Calculated properties

At the PBE+D3(BJ) level, a free-standing 2D crystal of tetragonal silicon disulfide (space group P42/nmc) (1-layer) shows an ionization energy of 5.5 eV. According to DFT (LDA), the (0001) surface of α-quartz GeO2 (space group P3121) (7.5 Å film) has an ionization energy of 8.5 eV. According to hybrid DFT (HSE06), a neutral vacant Ga site (VGa) in a sheet of gallium selenide (supercell of 36 atoms at an in-plane biaxial strain of +2%) has an ionization energy of 6.0 eV. In the lab, InSb (F-43m) shows an ionisation energy of 4.77 eV (photothreshold). According to DFT (PBE), the (10-10) surface of wurtzite InSb (space group P63mc) (4.0 Å film) has an ionization energy of 4.7 eV.